Mg2ZnO3 (space group C2/c, #15) by DFT (PBEsol) → calculated band-gap energy 2.58 eV
Zr2Te (space group C2/m, #12), neutral vacancy on the Zr sublattice (V_Zr) (next to 5 Te and 8 Zr), 36-site supercell by r²SCAN+SOC → density of electronic states g(E) within roughly 0.4 eV on either side of the Fermi level 0.737 states/eV per atom
Mg2Sn2P3As (space group C2, #5), Si atom occupying a P lattice site (Si_P) (site 1 of 2), 1 in every 12 substituted by HISS (remark: doubtful) → calculated largest E_g near the Fermi energy 0.936 eV
Zr2Pd9Zn (space group P4/mmm), Ti substituting for Zr, 1 in 4 by r²SCAN+SOC → density of electronic states g(E) within roughly 0.4 eV on either side of the Fermi level 0.485 states/eV per atom
Ag4TeO4S (space group P213), Cd substituting for Ag (3-fold site), 1 in 16 by DFT (PBEsol) → calculated largest E_g near the Fermi energy 0.843 eV, calculated E_LUMO − E_HOMO 0.000 eV
Ba2Al7Ge (space group P-4m2, #115), Pb atom occupying an Al lattice site (Pb_Al) (site 3 of 5), 1 in every 28 substituted by TM (remark: doubtful: it includes the strain energy of another functional's geometry) → substitution energy 0.26 eV
alpha-PbO2-type SnO2, Pd atom occupying a Sn lattice site (Pd_Sn), 1 in every 8 substituted by r2SCAN meta-GGA → lattice parameter along the a axis 4.698 Å, unit-cell edge length b 5.718 Å, lattice parameter c 5.229 Å, average nearest-neighbor distance at the 6-coordinate dopant site 2.017 Å, change in average atomic volume -1.337 %
Ta9VGe6 (space group Amm2, #38) by DFT (PBEsol) → density of electronic states g(E) within roughly 0.4 eV on either side of the Fermi level 0.576 states/eV per atom